Calculated properties

formula	space group	system	theory	smallest-magnitude principal value of the ¹³C hyperfine tensor [MHz]	principal ¹³C hyperfine coupling constant of intermediate magnitude [MHz]	largest-magnitude principal value of the ¹³C hyperfine tensor [MHz]	core contribution to A_iso(¹³C) [MHz]
3C-carborundum	#216	Au replacing Si (Au_{Si}), 3C polytype, charge +2, spin 1/2, about C3v symmetry, nucleus: C with 3 Si at 1.88 Å and 1 Au at 2.10 Å, with the most spin	DFT-HSE06	1.90	1.90	111	-42.4